First-principles data

RPBE//r2SCAN+rVV10 gives the reaction Si-H* + SiH2I2 → Si-SiH2I* + HI (ligand exchange on a hydrogen-ended surface) on Si(100)-(2×1), with one H on each dimer atom (1.18 nm² cell) (remark: not checked against measurements) an adsorption energy before reaction (negative if bound) of 0.32 eV, a reaction energy (from the separated reactants to the separated products) of 0.79 eV, a reaction energy (from the separated reactants to the adsorbed products, before desorption) of 0.85 eV and a desorption energy of the gaseous product of -0.07 eV.